DFT results

According to LDA, CaMgHg2As2 in No. 1 (remark: doubtful: it includes the strain energy of another functional's geometry) has a mixing energy relative to CaHgAs and MgHgAs in the C2/m structure of 40.51 meV atom⁻¹.